Computed values

| crystal | symmetry | case | functional | remark | result |
|---|---|---|---|---|---|
| baddeleyite-type hafnium oxide | - | iron substitutional on hafnium (FeHf), net spin 5 μB at charge -1 and 4 μB at charge -2 | HISS | such values missed their lab check | vertical emission energy for recombination of a conduction band electron with the defect in charge state -1 1.69 eV; optical ionization energy (vertical) for electron detrapping from charge -2 3.78 eV |
| alpha-quartz silica | - | arsenic substitutional on oxygen (AsO), net spin 1 μB at charge 0 and 0 μB at charge -1 | HISS | a lower state was found; such values missed their lab check | vertical emission energy for recombination of a conduction band electron with the defect in charge state 0 2.06 eV; optical ionization energy (vertical) for electron detrapping from charge -1 4.04 eV; vertical optical emission energy, defect to valence band, charge -1 before capture 4.93 eV; vertical photoionization energy for hole emission from charge state 0 6.92 eV |
| beta-silicon nitride | P6_3/m | rhodium at an interstitial site (Rh_i), net spin 1 μB at charge +2 and 2 μB at charge +1 | HSE06 | such energies were too low in their lab check | vertical emission energy for recombination of a conduction band electron with the defect in charge state +2 4.20 eV; vertical photoionization energy for hole emission from charge state +2 1.56 eV |
| w-aluminum nitride | - | beryllium-vacancy pair (BeAl–VAl), net spin 0 μB at charge -2 and 1 μB at charge -3 | HISS | the spin is unsure; may be a broken-symmetry spin state; the pair isn't bound at some charges; such values missed their lab check | vertical emission energy for recombination of a conduction band electron with the defect in charge state -2 2.35 eV; optical ionization energy (vertical) for electron detrapping from charge -3 4.17 eV; vertical optical emission energy, defect to valence band, charge -3 before capture 2.45 eV; vertical photoionization energy for hole emission from charge state -2 4.26 eV |
| diamond cubic Si | Fd-3m | C on Si's site next to interstitial Cu, net spin 0 μB at charge +1 and 1 μB at charge 0 | r2SCAN | one charge is never the lowest (negative U); the pair isn't bound at some charges; such energies were too low in their lab check | vertical emission energy for recombination of a conduction band electron with the defect in charge state +1 0.12 eV; optical ionization energy (vertical) for electron detrapping from charge 0 0.17 eV; vertical optical emission energy, defect to valence band, charge 0 before capture 0.60 eV; vertical photoionization energy for hole emission from charge state +1 0.65 eV |
| wurtzite gallium nitride | - | sodium substitutional on gallium (NaGa), net spin 2 μB at charge 0 and 1 μB at charge -1 | HSE06 | such energies were too low in their lab check | vertical emission energy for recombination of a conduction band electron with the defect in charge state 0 1.80 eV; optical ionization energy (vertical) for electron detrapping from charge -1 2.82 eV; vertical optical emission energy, defect to valence band, charge -1 before capture 0.39 eV; vertical photoionization energy for hole emission from charge state 0 1.41 eV |
| 4H-SiC | P63mc | interstitial Ir, net spin 0 μB at charge +1 and 1 μB at charge 0 | r2SCAN | such energies were too low in their lab check | vertical emission energy for recombination of a conduction band electron with the defect in charge state +1 0.72 eV; optical ionization energy (vertical) for electron detrapping from charge 0 1.95 eV; vertical optical emission energy, defect to valence band, charge 0 before capture 0.66 eV; vertical photoionization energy for hole emission from charge state +1 1.89 eV |
| hafnium silicate (HfSiO4) | I4_1/amd | silicon vacancy (VSi), net spin 2 μB at charge -2 and 1 μB at charge -3 | DD-r2SCAN | one charge is never the lowest (negative U); the spin is unsure; such values missed their lab check | vertical emission energy for recombination of a conduction band electron with the defect in charge state -2 3.26 eV; optical ionization energy (vertical) for electron detrapping from charge -3 6.66 eV; vertical optical emission energy, defect to valence band, charge -3 before capture 1.92 eV; vertical photoionization energy for hole emission from charge state -2 5.32 eV |